Computed values

When Zr4AgC2Bi (P-6m2, No. 187) is calculated with DFT (LDA), the mean atomic volume is 17 A^3/atom. When C6H22F4N2Sn (P-1) is calculated with mBEEF (remark: doubtful), the reciprocal of the direction-averaged inverse hole effective mass is 6.319 m0. We ran MS-PBEl on InCuAg4 (F-43m, No. 216) (remark: doubtful: it includes the strain energy of another functional's geometry) and found that its heat of formation is 0.2 eV per atom. When ZnCdO2 (P3m1, No. 156) is calculated with DFT-r2SCAN, the mean atomic volume is 14 A^3/atom. We ran r2SCANh on Sn4SO7 (R3, No. 146) (+4.5% shear strain between [0001] and [1-100]) and found that its calculated smallest direct gap is 1.661 eV. We ran r2SCAN+D3(BJ) on indium(II) sulfide (InS) (P63/mmc, No. 194) (at 2 GPa) and found that its electron band mass is 0.17 m0. In the lab, InS (orthorhombic, Pnnm) at ambient pressure shows an electron mass of 0.4 m_e. When Al2Mg2Se3Te2 (P-3m1, No. 164) is calculated with PET-OMAD-S+D3(BJ) (machine-learned potential), the mean atomic volume is 24 A^3/atom. When Pd2SnTe3Se3 (P3m1, No. 156) is calculated with MACE-MPA-0 (machine-learned potential), the elastic modulus C44 is 10.35 GPa, the ν_VRH is 0.302, the longitudinal wave speed cL in a polycrystal is 2.660 km s⁻¹, the polycrystalline transverse sound velocity is 1.417 km s⁻¹ and the Debye temperature (elastic) is 160.2 K.